Relaxed structures from a DFT study of the Zn vacancy at the threading edge (a-type) dislocation in ZnO (P63mc)

They can include metastable forms and reference structures, such as a clean host or a free molecule. Learned potentials proposed many of the starting structures, and made any amorphous part.

The defect in the dipole's cell (O340Zn339, charge -1, net moment 1 μB), relaxed in r2SCAN:
679
Lattice="27.3351 0 0 1.646 28.0585 -0.0001 0 0 10.4225" pbc="T T T"
Zn 6.183 9.243 0.003
Zn 9.097 9.179 0.012
Zn 7.664 12.113 0.008
Zn 6.089 14.925 0.004
Zn 9.222 14.914 0.005
Zn 4.495 17.72 0.001
Zn 10.801 17.709 0.002
Zn 7.651 17.764 0.005
Zn 6.027 20.544 -0.001
Zn 9.272 20.543 0
Zn 17.817 22.909 0.003
Zn 24.77 22.889 0.002
O 23.923 20.141 1.833
O 18.675 20.151 1.837
O 6.182 9.281 1.944
O 21.312 14.096 1.934
O 18.287 14.264 1.933
O 24.338 14.263 1.932
O 15.29 14.531 1.948
O 27.334 14.544 1.946
O 22.761 17.049 1.854
O 19.853 17.055 1.854
O 16.898 17.364 1.938
O 25.716 17.363 1.936
O 26.995 20.347 1.934
O 15.609 20.354 1.937
O 21.29 22.763 1.902
O 19.64 0.174 1.979
O 23.026 0.2 1.98
O 16.259 0.251 1.981
O 26.461 0.331 1.982
O 12.837 0.432 1.986
O 2.581 0.515 1.987
O 9.408 0.627 1.994
O 6.011 0.657 1.994
O 17.962 2.917 1.981
O 21.333 2.888 1.98
O 24.72 2.942 1.98
O 14.577 3.032 1.984
O 0.812 3.084 1.984
O 11.151 3.238 1.992
O 4.266 3.296 1.992
O 7.708 3.458 2.007
O 19.668 5.63 1.976
O 23.002 5.635 1.976
O 16.334 5.706 1.978
O 26.357 5.723 1.976
O 2.418 5.901 1.979
O 12.971 5.863 1.982
O 9.535 6.144 1.997
O 5.882 6.213 1.998
O 21.326 8.426 1.966
O 18.142 8.481 1.967
O 24.513 8.487 1.966
O 15.009 8.639 1.967
O 27.649 8.657 1.964
O 3.349 8.895 1.958
O 11.965 8.854 1.964
O 9.119 9.228 1.955
O 19.766 11.285 1.953
O 22.871 11.286 1.952
O 16.702 11.457 1.956
O 25.936 11.465 1.954
O 1.61 11.716 1.956
O 13.689 11.691 1.96
O 4.561 12.014 1.952
O 10.739 11.974 1.957
O 7.665 12.128 1.962
O 2.997 14.79 1.955
O 12.295 14.764 1.958
O 6.088 14.93 1.965
O 9.225 14.92 1.966
O 1.403 17.583 1.951
O 13.88 17.571 1.954
O 4.501 17.72 1.964
O 10.798 17.711 1.966
O 7.653 17.763 1.969
O 2.82 20.469 1.958
O 6.036 20.538 1.968
O 9.264 20.539 1.969
O 12.467 20.472 1.96
O 17.811 22.887 1.985
O 24.776 22.864 1.983
O 14.366 23.119 1.97
O 28.242 23.087 1.968
O 4.297 23.22 1.975
O 11 23.238 1.977
O 7.653 23.271 1.978
O 19.598 25.53 1.977
O 22.978 25.511 1.977
O 26.416 25.641 1.977
O 16.172 25.697 1.98
O 2.538 25.826 1.979
O 12.741 25.894 1.983
O 5.959 25.958 1.984
O 9.349 25.982 1.986
Zn 21.305 15.942 2.536
Zn 22.665 18.841 2.539
Zn 19.937 18.85 2.538
Zn 17.094 19.236 2.55
Zn 25.507 19.234 2.546
Zn 19.64 2.047 2.597
Zn 16.246 2.129 2.599
Zn 23.036 2.076 2.598
Zn 26.462 2.21 2.6
Zn 12.821 2.316 2.601
Zn 2.583 2.4 2.603
Zn 9.385 2.522 2.605
Zn 6.019 2.55 2.606
Zn 17.985 4.788 2.602
Zn 21.336 4.758 2.601
Zn 24.697 4.815 2.601
Zn 14.621 4.904 2.602
Zn 0.755 4.957 2.601
Zn 11.204 5.112 2.606
Zn 4.204 5.17 2.607
Zn 7.702 5.364 2.611
Zn 19.719 7.495 2.604
Zn 22.936 7.501 2.604
Zn 16.529 7.565 2.605
Zn 26.132 7.581 2.603
Zn 1.917 7.72 2.602
Zn 13.412 7.693 2.604
Zn 4.921 7.917 2.604
Zn 10.391 7.873 2.608
Zn 18.181 10.34 2.6
Zn 21.319 10.286 2.598
Zn 24.459 10.346 2.599
Zn 15.115 10.499 2.599
Zn 27.528 10.516 2.597
Zn 3.198 10.747 2.593
Zn 12.108 10.71 2.597
Zn 6.141 11.108 2.613
Zn 9.16 11.063 2.617
Zn 19.746 13.136 2.586
Zn 22.879 13.138 2.586
Zn 16.701 13.318 2.585
Zn 25.929 13.325 2.583
Zn 1.585 13.578 2.589
Zn 13.71 13.553 2.592
Zn 10.713 13.82 2.607
Zn 4.583 13.857 2.605
Zn 7.653 13.966 2.616
Zn 18.284 16.121 2.562
Zn 24.333 16.119 2.56
Zn 15.319 16.395 2.587
Zn 27.3 16.407 2.585
Zn 2.99 16.645 2.599
Zn 12.298 16.62 2.6
Zn 6.087 16.782 2.609
Zn 9.212 16.772 2.61
Zn 1.262 19.444 2.582
Zn 14.015 19.432 2.585
Zn 4.439 19.581 2.595
Zn 7.65 19.625 2.601
Zn 10.854 19.572 2.597
Zn 19.636 21.77 2.576
Zn 22.943 21.755 2.577
Zn 16.054 22.181 2.558
Zn 26.54 22.172 2.555
Zn 2.623 22.328 2.581
Zn 12.665 22.33 2.584
Zn 5.983 22.404 2.594
Zn 9.321 22.404 2.595
Zn 21.283 24.606 2.562
Zn 24.716 24.727 2.573
Zn 17.856 24.753 2.573
Zn 14.417 24.989 2.588
Zn 28.18 24.956 2.586
Zn 4.275 25.093 2.595
Zn 7.659 25.144 2.6
Zn 11.028 25.11 2.598
Zn 19.58 27.406 2.59
Zn 22.983 27.386 2.59
Zn 26.414 27.518 2.593
Zn 16.157 27.577 2.593
Zn 2.538 27.705 2.597
Zn 5.971 27.84 2.602
Zn 12.728 27.777 2.599
Zn 9.35 27.862 2.605
Zn 7.633 8.39 2.791
O 21.304 20.247 2.902
O 19.734 13.103 4.546
O 22.889 13.105 4.545
O 16.662 13.273 4.549
O 25.967 13.282 4.547
O 21.305 15.876 4.489
O 18.209 16.03 4.515
O 24.408 16.03 4.513
O 19.699 18.676 4.486
O 22.904 18.67 4.486
O 16.991 19.223 4.522
O 25.612 19.223 4.519
O 16.245 2.147 4.589
O 19.64 2.065 4.587
O 23.036 2.097 4.587
O 26.465 2.24 4.587
O 12.818 2.34 4.593
O 2.586 2.425 4.594
O 9.387 2.528 4.601
O 6.017 2.556 4.601
O 17.985 4.8 4.583
O 21.335 4.771 4.582
O 24.696 4.83 4.582
O 14.621 4.918 4.586
O 0.756 4.976 4.585
O 11.2 5.128 4.596
O 4.212 5.189 4.596
O 7.709 5.326 4.614
O 19.718 7.495 4.572
O 22.935 7.501 4.571
O 16.528 7.561 4.571
O 26.13 7.58 4.569
O 1.914 7.718 4.564
O 13.41 7.688 4.569
O 4.902 7.914 4.558
O 10.395 7.87 4.566
O 7.618 8.066 4.625
O 18.171 10.322 4.563
O 21.318 10.272 4.562
O 24.466 10.33 4.562
O 15.097 10.477 4.565
O 27.543 10.495 4.562
O 3.208 10.744 4.561
O 12.094 10.702 4.566
O 9.134 11.004 4.567
O 6.161 11.057 4.561
O 13.687 13.536 4.562
O 1.607 13.562 4.559
O 4.603 13.833 4.565
O 10.69 13.792 4.568
O 7.652 13.939 4.571
O 15.292 16.376 4.555
O 27.327 16.389 4.553
O 3.01 16.628 4.566
O 12.277 16.601 4.569
O 6.094 16.767 4.573
O 9.204 16.756 4.574
O 1.311 19.432 4.559
O 13.967 19.419 4.561
O 4.458 19.575 4.571
O 7.65 19.62 4.576
O 10.834 19.564 4.573
O 19.429 21.913 4.61
O 23.153 21.903 4.613
O 15.996 22.198 4.568
O 26.599 22.193 4.565
O 2.644 22.343 4.575
O 12.643 22.341 4.578
O 5.989 22.415 4.581
O 9.315 22.414 4.583
O 21.283 24.581 4.584
O 17.833 24.817 4.575
O 24.739 24.796 4.574
O 14.403 25.021 4.582
O 28.194 24.993 4.58
O 4.28 25.118 4.585
O 11.021 25.131 4.587
O 7.658 25.163 4.588
O 19.581 27.42 4.588
O 22.98 27.401 4.587
O 16.149 27.612 4.587
O 26.422 27.559 4.585
O 2.543 27.738 4.588
O 12.723 27.799 4.592
O 5.972 27.861 4.593
O 9.347 27.88 4.595
Zn 21.303 19.766 4.861
Zn 16.908 17.368 5.149
Zn 25.705 17.369 5.147
Zn 19.64 0.177 5.201
Zn 23.02 0.206 5.198
Zn 16.264 0.255 5.199
Zn 12.837 0.449 5.202
Zn 26.46 0.355 5.201
Zn 2.582 0.539 5.206
Zn 9.409 0.636 5.207
Zn 6.01 0.667 5.208
Zn 17.963 2.924 5.203
Zn 21.331 2.895 5.203
Zn 14.578 3.041 5.201
Zn 24.717 2.954 5.201
Zn 0.814 3.104 5.201
Zn 4.272 3.32 5.201
Zn 11.148 3.253 5.201
Zn 7.707 3.44 5.205
Zn 19.667 5.63 5.201
Zn 23.003 5.637 5.2
Zn 16.33 5.705 5.197
Zn 26.362 5.725 5.192
Zn 2.439 5.907 5.177
Zn 12.957 5.863 5.184
Zn 9.498 6.167 5.166
Zn 5.938 6.265 5.156
Zn 21.326 8.418 5.204
Zn 18.141 8.469 5.204
Zn 24.512 8.476 5.203
Zn 15.01 8.623 5.203
Zn 27.646 8.642 5.201
Zn 11.975 8.846 5.203
Zn 3.331 8.892 5.199
Zn 6.183 9.242 5.214
Zn 9.097 9.178 5.223
Zn 19.76 11.265 5.203
Zn 22.874 11.267 5.202
Zn 16.69 11.432 5.201
Zn 25.946 11.441 5.199
Zn 1.609 11.709 5.196
Zn 13.687 11.682 5.199
Zn 4.569 11.997 5.204
Zn 10.726 11.951 5.207
Zn 7.664 12.112 5.219
Zn 21.311 14.064 5.18
Zn 18.257 14.215 5.191
Zn 24.368 14.214 5.19
Zn 15.284 14.523 5.186
Zn 27.339 14.537 5.184
Zn 3.005 14.781 5.202
Zn 12.285 14.752 5.203
Zn 6.091 14.924 5.214
Zn 9.221 14.913 5.216
Zn 19.817 16.92 5.197
Zn 22.798 16.913 5.195
Zn 1.406 17.581 5.197
Zn 13.877 17.566 5.199
Zn 4.502 17.721 5.211
Zn 10.795 17.71 5.212
Zn 7.652 17.765 5.215
Zn 18.621 20.135 5.193
Zn 23.981 20.129 5.194
Zn 15.575 20.367 5.198
Zn 27.029 20.364 5.195
Zn 2.833 20.483 5.205
Zn 6.039 20.549 5.212
Zn 9.261 20.549 5.213
Zn 12.454 20.483 5.207
Zn 21.29 22.658 5.215
Zn 17.781 22.927 5.171
Zn 24.806 22.909 5.171
Zn 14.362 23.142 5.197
Zn 28.245 23.116 5.196
Zn 4.296 23.242 5.204
Zn 7.652 23.289 5.208
Zn 11 23.256 5.206
Zn 19.607 25.508 5.183
Zn 22.967 25.491 5.183
Zn 16.172 25.717 5.195
Zn 26.415 25.667 5.195
Zn 2.537 25.853 5.203
Zn 12.742 25.912 5.204
Zn 5.958 25.978 5.207
Zn 9.349 25.998 5.208
O 21.305 19.914 6.759
O 21.312 14.094 7.132
O 19.831 17.013 7.133
O 22.784 17.005 7.13
O 16.885 17.36 7.128
O 25.729 17.36 7.125
O 24.017 20.191 7.15
O 16.259 0.25 7.192
O 19.641 0.171 7.191
O 23.026 0.199 7.19
O 26.465 0.335 7.193
O 12.833 0.436 7.197
O 2.582 0.517 7.199
O 9.407 0.629 7.205
O 6.011 0.658 7.206
O 17.963 2.916 7.192
O 21.332 2.886 7.191
O 24.719 2.942 7.192
O 14.577 3.031 7.195
O 0.813 3.085 7.195
O 11.149 3.239 7.203
O 4.266 3.296 7.204
O 7.707 3.458 7.219
O 19.668 5.629 7.188
O 23.002 5.634 7.187
O 16.334 5.705 7.189
O 26.357 5.722 7.188
O 2.419 5.901 7.191
O 12.971 5.861 7.193
O 9.534 6.144 7.208
O 5.882 6.213 7.209
O 21.326 8.425 7.177
O 18.142 8.479 7.178
O 24.513 8.485 7.177
O 15.008 8.636 7.179
O 27.65 8.654 7.176
O 3.349 8.893 7.169
O 11.964 8.852 7.176
O 9.119 9.227 7.166
O 6.182 9.28 7.156
O 19.766 11.283 7.165
O 22.871 11.284 7.164
O 16.699 11.449 7.169
O 25.939 11.457 7.167
O 1.611 11.713 7.167
O 13.688 11.688 7.171
O 4.562 12.013 7.163
O 10.739 11.973 7.168
O 7.665 12.127 7.173
O 18.275 14.249 7.152
O 24.35 14.248 7.15
O 15.287 14.525 7.159
O 27.338 14.537 7.157
O 3 14.789 7.167
O 12.293 14.762 7.17
O 6.089 14.929 7.176
O 9.224 14.919 7.177
O 1.412 17.584 7.164
O 13.871 17.572 7.167
O 4.505 17.721 7.176
O 10.794 17.712 7.177
O 7.653 17.764 7.181
O 18.584 20.199 7.151
O 27.02 20.349 7.163
O 15.584 20.356 7.166
O 2.832 20.473 7.174
O 6.039 20.54 7.182
O 9.26 20.541 7.183
O 12.455 20.476 7.176
O 21.29 22.729 7.21
O 17.77 22.935 7.164
O 24.817 22.913 7.163
O 14.358 23.125 7.182
O 28.25 23.093 7.179
O 4.3 23.223 7.186
O 10.997 23.241 7.188
O 7.653 23.274 7.19
O 19.596 25.524 7.181
O 22.98 25.505 7.18
O 16.163 25.709 7.189
O 26.425 25.654 7.186
O 2.541 25.829 7.191
O 12.738 25.897 7.195
O 5.96 25.96 7.196
O 9.348 25.984 7.198
Zn 19.95 18.902 7.669
Zn 22.655 18.891 7.664
Zn 19.477 21.909 7.716
Zn 23.101 21.893 7.712
Zn 19.64 2.045 7.81
Zn 16.247 2.128 7.81
Zn 23.035 2.075 7.809
Zn 26.464 2.213 7.812
Zn 12.82 2.319 7.813
Zn 2.583 2.401 7.815
Zn 9.384 2.523 7.817
Zn 6.019 2.551 7.818
Zn 17.985 4.786 7.813
Zn 21.335 4.757 7.813
Zn 24.697 4.814 7.812
Zn 14.621 4.904 7.813
Zn 0.755 4.958 7.812
Zn 11.203 5.113 7.818
Zn 4.204 5.17 7.819
Zn 7.702 5.364 7.823
Zn 19.719 7.494 7.816
Zn 22.936 7.499 7.815
Zn 16.529 7.563 7.817
Zn 26.132 7.579 7.815
Zn 1.919 7.719 7.814
Zn 13.411 7.691 7.817
Zn 4.922 7.916 7.815
Zn 10.39 7.872 7.819
Zn 18.181 10.337 7.813
Zn 21.319 10.285 7.811
Zn 24.459 10.344 7.811
Zn 15.111 10.494 7.813
Zn 27.532 10.511 7.81
Zn 3.199 10.745 7.804
Zn 12.106 10.708 7.809
Zn 6.141 11.107 7.825
Zn 9.159 11.062 7.829
Zn 19.749 13.136 7.796
Zn 22.876 13.138 7.795
Zn 16.69 13.306 7.801
Zn 25.94 13.313 7.8
Zn 13.705 13.55 7.802
Zn 1.59 13.574 7.799
Zn 10.71 13.818 7.818
Zn 4.586 13.855 7.817
Zn 7.653 13.965 7.828
Zn 21.306 15.929 7.785
Zn 18.246 16.104 7.783
Zn 24.372 16.102 7.781
Zn 15.31 16.39 7.785
Zn 27.31 16.402 7.783
Zn 2.998 16.642 7.809
Zn 12.291 16.617 7.81
Zn 6.089 16.781 7.82
Zn 9.21 16.77 7.821
Zn 17.036 19.205 7.8
Zn 25.568 19.202 7.8
Zn 1.288 19.44 7.803
Zn 13.99 19.429 7.805
Zn 4.448 19.58 7.812
Zn 7.65 19.624 7.816
Zn 10.845 19.57 7.814
Zn 16.038 22.184 7.776
Zn 26.556 22.175 7.774
Zn 2.628 22.332 7.796
Zn 12.659 22.334 7.799
Zn 5.985 22.406 7.808
Zn 9.32 22.407 7.809
Zn 21.284 24.62 7.789
Zn 17.841 24.789 7.799
Zn 24.732 24.764 7.798
Zn 14.413 24.995 7.803
Zn 28.185 24.961 7.801
Zn 4.276 25.096 7.808
Zn 7.659 25.146 7.813
Zn 11.026 25.112 7.811
Zn 19.58 27.403 7.801
Zn 22.982 27.383 7.8
Zn 26.419 27.528 7.806
Zn 16.153 27.587 7.806
Zn 2.54 27.707 7.81
Zn 5.972 27.842 7.814
Zn 12.726 27.779 7.812
Zn 9.349 27.864 7.817
Zn 7.633 8.388 8.002
O 20.039 18.799 9.588
O 22.561 18.79 9.584
O 21.304 15.876 9.732
O 18.259 16.085 9.743
O 24.356 16.084 9.742
O 19.46 21.961 9.736
O 23.12 21.951 9.734
O 16.244 2.149 9.8
O 19.64 2.067 9.799
O 23.038 2.099 9.798
O 26.466 2.238 9.799
O 12.817 2.338 9.805
O 2.585 2.422 9.806
O 9.387 2.526 9.813
O 6.016 2.554 9.813
O 17.985 4.801 9.795
O 21.336 4.772 9.794
O 24.696 4.832 9.794
O 14.621 4.919 9.797
O 0.755 4.976 9.796
O 11.2 5.128 9.807
O 4.211 5.189 9.807
O 7.709 5.326 9.826
O 19.718 7.497 9.784
O 22.935 7.504 9.783
O 16.528 7.564 9.783
O 26.129 7.582 9.78
O 1.912 7.721 9.777
O 13.412 7.691 9.781
O 4.902 7.915 9.77
O 10.395 7.871 9.778
O 7.618 8.067 9.836
O 18.172 10.327 9.775
O 21.318 10.275 9.775
O 24.465 10.335 9.774
O 15.104 10.486 9.779
O 27.536 10.504 9.776
O 3.205 10.746 9.772
O 12.096 10.704 9.778
O 9.134 11.005 9.779
O 6.16 11.059 9.772
O 19.738 13.11 9.755
O 22.884 13.113 9.755
O 16.682 13.296 9.766
O 25.945 13.305 9.764
O 13.694 13.54 9.773
O 1.6 13.567 9.77
O 4.6 13.836 9.776
O 10.693 13.794 9.78
O 7.652 13.941 9.783
O 15.316 16.382 9.76
O 27.301 16.396 9.757
O 2.997 16.632 9.778
O 12.289 16.604 9.78
O 6.089 16.77 9.785
O 9.207 16.759 9.786
O 17.16 19.205 9.765
O 25.442 19.205 9.763
O 1.24 19.433 9.779
O 14.038 19.419 9.782
O 4.433 19.576 9.788
O 7.65 19.621 9.791
O 10.859 19.565 9.789
O 16.028 22.189 9.781
O 26.567 22.184 9.778
O 2.631 22.335 9.788
O 12.655 22.334 9.791
O 5.985 22.411 9.794
O 9.319 22.41 9.795
O 21.283 24.63 9.787
O 17.837 24.806 9.797
O 24.735 24.784 9.796
O 14.408 25.009 9.796
O 28.189 24.982 9.794
O 4.278 25.111 9.798
O 11.024 25.124 9.8
O 7.658 25.159 9.801
O 19.578 27.427 9.797
O 22.984 27.408 9.796
O 16.149 27.607 9.8
O 26.423 27.554 9.798
O 2.542 27.732 9.801
O 12.724 27.794 9.805
O 5.971 27.857 9.805
O 9.348 27.877 9.807
Zn 22.752 17.045 10.317
Zn 19.861 17.051 10.317
Zn 18.88 20.143 10.321
Zn 23.715 20.136 10.319
Zn 21.292 22.671 10.334
Zn 19.64 0.176 10.411
Zn 23.022 0.208 10.411
Zn 16.262 0.257 10.411
Zn 12.837 0.447 10.415
Zn 26.46 0.352 10.414
Zn 2.581 0.536 10.417
Zn 9.41 0.633 10.419
Zn 6.01 0.665 10.42
Zn 17.962 2.925 10.415
Zn 21.332 2.896 10.415
Zn 14.577 3.043 10.413
Zn 24.718 2.956 10.413
Zn 0.814 3.104 10.413
Zn 4.271 3.319 10.413
Zn 11.148 3.253 10.413
Zn 7.707 3.439 10.417
Zn 19.667 5.632 10.412
Zn 23.003 5.639 10.411
Zn 16.33 5.707 10.408
Zn 26.362 5.728 10.404
Zn 2.439 5.909 10.389
Zn 12.958 5.865 10.396
Zn 9.499 6.167 10.378
Zn 5.938 6.265 10.368
Zn 21.326 8.421 10.416
Zn 18.141 8.473 10.415
Zn 24.512 8.481 10.414
Zn 15.012 8.63 10.414
Zn 27.643 8.648 10.412
Zn 11.975 8.848 10.415
Zn 3.331 8.894 10.411
Zn 19.761 11.273 10.413
Zn 22.873 11.275 10.412
Zn 16.697 11.448 10.411
Zn 25.939 11.457 10.409
Zn 1.608 11.713 10.409
Zn 13.688 11.685 10.411
Zn 4.568 11.998 10.416
Zn 10.727 11.953 10.419
Zn 21.311 14.07 10.405
Zn 18.28 14.251 10.396
Zn 24.343 14.251 10.395
Zn 15.288 14.528 10.4
Zn 27.335 14.542 10.398
Zn 3.001 14.782 10.414
Zn 12.288 14.753 10.416
Zn 16.915 17.362 10.396
Zn 25.697 17.365 10.394
Zn 1.39 17.578 10.41
Zn 13.89 17.564 10.411
Zn 15.687 20.34 10.398
Zn 26.917 20.336 10.396
Zn 2.789 20.471 10.414
Zn 12.497 20.47 10.416
Zn 14.383 23.124 10.408
Zn 28.224 23.098 10.407
Zn 4.287 23.232 10.416
Zn 11.009 23.247 10.417
Zn 7.652 23.283 10.419
Zn 19.606 25.517 10.404
Zn 22.969 25.499 10.404
Zn 16.175 25.71 10.411
Zn 26.412 25.659 10.411
Zn 2.532 25.845 10.414
Zn 12.747 25.904 10.415
Zn 5.957 25.972 10.418
Zn 9.351 25.993 10.419
